1. TaPd$_3$Si$_5$ [Imm2, No. 44]: r2SCAN meta-GGA volume 17 Å3/atom
2. Ca$_2$ScAg$_4$Ge$_3$ [P-4m2, No. 115]: HSE06 hybrid DFT formation energy -0.3 eV per atom
3. D022 NbPd$_3$, under biaxial strain of +1.2% in the (001) plane: SCAN electronic DOS in a window of about ±0.2 eV centered on the Fermi energy 0.439 states/eV per atom, mean Fermi velocity ⟨v$_F$⟩ 4.752 10⁵ m/s, E$_{strained}$ − E$_{unstrained}$ 3.964 meV per atom, ⟨σ$_∥$⟩ (tension positive) 3.536 GPa
4. α-MoB$_2$: DFT (PBEsol) electronic DOS in a window of about ±0.2 eV centered on the Fermi energy 0.483 states/eV per atom, mean Fermi velocity ⟨v$_F$⟩ 6.569 10⁵ m/s, VRH shear modulus G 172.2 GPa, VRH-averaged elastic modulus E 438.3 GPa, c$_{11}$ 613.8 GPa, c$_{12}$ 138.6 GPa [measured: MoB2 (phase not stated): Young's modulus 569 GPa]
5. Co$_2$Cu$_4$Al [R3m, No. 160]: EAM (force field) VRH shear modulus G 36.89 GPa, VRH-averaged elastic modulus E 99.08 GPa, c$_{11}$ 169.7 GPa, c$_{12}$ 78.76 GPa, c$_{13}$ 61.88 GPa, c$_{33}$ 203.8 GPa
6. ZrSnPt$_3$Se$_{10}$ [P3m1, No. 156]: vdW-DF-C09 electronic DOS in a window of about ±0.4 eV centered on the Fermi energy 0.187 states/eV per atom
7. ordered Hf$_{0.75}$Ti$_{0.25}$O$_2$ [R-3m, No. 166], at 16 GPa: HSE06 hybrid DFT computed electronic band gap 3.7 eV
8. BaNi$_3$Si [P4/nmm, No. 129]: DFT (PBEsol) electronic DOS in a window of about ±0.2 eV centered on the Fermi energy 0.765 states/eV per atom, VRH shear modulus G 33.63 GPa, VRH-averaged elastic modulus E 90.42 GPa, c$_{11}$ 111.0 GPa, c$_{12}$ 83.78 GPa, c$_{13}$ 84.11 GPa
9. C$_7$H$_5$P [Pc, No. 7], with the lattice vectors of C$_7$H$_5$As: r2SCAN+rVV10 (remark: doubtful) hole effective mass m$_h$* harmonically averaged over directions 2.834 m_0
10. RuPt$_2$Ni$_2$Ga$_5$ [P4mm, No. 99], at 4 GPa: DFT (PBEsol) electronic DOS in a window of about ±0.2 eV centered on the Fermi energy 0.411 states/eV per atom
11. Pb$_2$CdSnTe$_4$ [R-3m, No. 166]: HSE06 hybrid DFT formation energy -0.4 eV per atom
12. 211 MAX phase V$_2$AlC, under biaxial strain of +2.25% in the (10-10) plane: DFT (PBEsol) electronic DOS in a window of about ±0.2 eV centered on the Fermi energy 0.588 states/eV per atom, E$_{strained}$ − E$_{unstrained}$ 14.04 meV per atom, ⟨σ$_∥$⟩ (tension positive) 8.377 GPa